optPBE-vdW run on alpha-NbPd3, scandium-on-palladium substitution (ScPd) (site 1 of 2), 1 of 27 replaced finished: density of states within about 0.4 eV of the Fermi level = 0.581 states/eV per atom
HSE06 run on La6SbTe3S2 (C2/m) finished: density of states within about 0.4 eV of the Fermi level = 0.400 states/eV per atom
LDA run on FeBi2O6 (P42/mnm), arsenic-on-bismuth substitution (AsBi), 1 of 8 replaced finished: density of states within about 0.4 eV of the Fermi level = 0.346 states/eV per atom, spin polarisation near the Fermi level = 2.93 %, net spin moment of the cell = 15.58 μB, largest spin moment on one atom = 3.405 μB
HSE12s run on YAuSi (P31m), neutral vacant yttrium site (VY), supercell of 27 atoms finished: density of states within about 0.4 eV of the Fermi level = 0.283 states/eV per atom